Simulation summary

## MnPdNi [P-6m2]
r²SCAN+rVV10 results
electronic density of states near the Fermi level (within about 0.4 eV): 0.606 states/eV per atom
electron spin polarization in an energy window around EF: -45.41 %
largest local spin magnetic moment μ_spin: 3.922 Bohr magnetons